First-principles data

Formula, Symmetry, Theory, Remark, ΔE_mix vs. Immm BaPb4Te5 and Immm BaPb4S5 [meV/atom]
BaPb4TeS4, Imm2, DFT-PBEsol, doubtful: the cell and its end members may not have kept one structure, 12.37
BaPb4Te2S3, Imm2, DFT-r2SCAN, doubtful: the cell and its end members may not have kept one structure, 43.45